[HSE06] AgRhS2 [R-3m]: magnetization M = 0.0 Bohr magnetons per atom
[r2SCAN+rVV10] La₄Ge₃ [I-43d, no. 220], (321) surface plane: surface energy γ = 1.1 J/m2
[r2SCAN+rVV10] GdCe₂Rb₅S₈ [C2/m, no. 12] (remark: the magnetic order is undecided): magnetization M = 0.1 Bohr magnetons per atom
[r²SCAN] BYF [C2/m, no. 12]: area-averaged γ of the equilibrium crystal shape (ECS) = 0.63 J/m2, fractional area of the dominant set of symmetry-equivalent faces on the Wulff polyhedron = 27 %, ECS flatness = 1.07, elongation of the equilibrium crystal shape = 1.03, degree of sphericity of the equilibrium crystal habit = 0.91, E_form (5 nm NP) = -4.360 eV atom⁻¹
[r²SCAN] NASICON-type NaTi₂As₃O₁₂: formation energy from the elements = -2.1 eV atom⁻¹
[r²SCAN] L10 MnGa [P4/mmm], (201) surface: E_vac − E_F = 4.3 eV
[r²SCAN] Ti₃Pr₂O₈Cl₂ [Pbcn, no. 60]: shear modulus G = 49 GPa, Young's modulus E = 125 GPa
[r²SCAN] Li3LaAs2 [P-3m1]: mass per unit volume = 4.45 g/cm^3, formation energy with respect to competing phases = -19 meV per atom, cohesion energy = 3.58 eV atom⁻¹
[r²SCAN] WSeS [P-6m2]: volume = 20 Å³ per atom
[r2SCAN, with faces that a learned potential relaxed and DFT didn't] Fe₄NiTe₄ [I4/m, no. 87]: E_form of a 5 nm particle from MLFF-relaxed slabs not re-relaxed in DFT = -0.008 eV atom⁻¹
[r²SCAN] Bi₄CuNiMg₂Lu₂ [R3m, no. 160], (01-18) surface plane: E_ad (intact H₂, r2SCAN) = -0.62 eV
[r²SCAN] CrB-type GaLa [Cmcm, no. 63]: magnetization M = 0.0 Bohr magnetons per atom